Calculated properties

| compound | symmetry | system | method | remark | ionization potential [eV] | observed |
|---|---|---|---|---|---|---|
| monoclinic Bi2Sb4Se6Te3 | C2/m | atomically thin sheet, 2 layers thick | r²SCAN+D4 | - | 5.35 | - |
| ordered Sn0.75Ge0.25C | - | atomically thin sheet | PBEsol | - | 4.69 | - |
| ordered Zr0.5Ti0.5O2 | - | (100)-oriented film, approximately 8 Å thick, with S on the outermost O sites | PBE | - | 7.27 | - |
| rhombohedral Sb2Se2Te | R-3m | atomically thin sheet, 1L | HSEsol | - | 5.83 | - |
| (010)-oriented monoclinic LiAgCo2O4 surface | C2/m | 5.7-Å-thick slab | PBEsol | - | 4.49 | - |
| (001)-oriented scheelite ZrGeO4 surface | - | 10.5-Å-thick slab | PBEsol | - | 7.53 | - |
| trigonal PtSTe | P3m1 | atomically thin sheet, 1L | LDA | doubtful | 5.01 | - |
| (11-20)-oriented rhombohedral ordered In0.4Al0.6P0.6As0.4 surface | R3m | 8.1-Å-thick slab | PBEsol | - | 5.44 | - |
| (11-20)-oriented wurtzite GaP surface | P63mc | 5.8-Å-thick slab | PBEsol+D3(BJ) | - | 5.67 | GaP (F-43m): ionisation energy = 6.05 eV |
| CdTe | - | (110) film, about 14 Å thick, with Se for the outermost Te | optB88-vdW | - | 5.38 | - |
| (001)-oriented rutile MgF2 surface | - | 7.7-Å-thick slab | PBE0@PBE | - | 10.08 | - |
| (11-20)-oriented trigonal ordered CdS0.5Se0.5 surface | P3m1 | 6.4-Å-thick slab | PBE | - | 5.94 | - |
| La2O2Se | P-3m1 | (11-20) surface, 8.1 Å film | PBEsol | - | 4.16 | - |
| (110)-oriented rock salt BaTe surface | - | 12.3-Å-thick slab | PBE+rVV10L | - | 3.87 | BaTe (cubic, Fm-3m): ionisation energy = 4.8 eV (298 K, photoelectric threshold) |
| orthorhombic ordered W0.5Mo0.5Se2 | Pmma | atomically thin sheet, 2 layers thick | rev-vdW-DF2 | - | 5.30 | - |
| AgReO4 | I41/a | (001) surface, 8.7 Å film | PBE | - | 7.48 | - |
| (11-20)-oriented trigonal LiCaGaAs2 surface | P3m1 | 6.2-Å-thick slab | LDA | - | 4.56 | - |
| (11-20)-oriented trigonal Al3PAs2 surface | P3m1 | 6.0-Å-thick slab | HSEsol | - | 5.93 | - |
| (11-20)-oriented hexagonal ordered MgCl1.5Br0.5 surface | P-6m2 | 8.6-Å-thick slab | PBE+D3(BJ) | - | 6.63 | - |
| (110)-oriented zinc blende AlAs surface | F-43m | 22.3-Å-thick slab | HSE06@PBE | - | 5.73 | AlAs (F-43m): ionisation energy = 6 eV |
| (11-20)-oriented wurtzite ZnS surface | P63mc | 3.8-Å-thick slab | PBE+D4 | - | 6.26 | ZnS (phase not stated): ionisation energy = 7.5 eV |
| Si2Ge2H | - | sheet, with F for the outermost H | PBEsol | - | 6.66 | - |
| tetragonal PbSnO2 | P4/nmm | atomically thin sheet, 2 layers thick | PBE+D3(BJ) | - | 5.26 | - |
| Ge2CO2 | I-4m2 | sheet, 1 layer | PBE+D3 | - | 7.63 | - |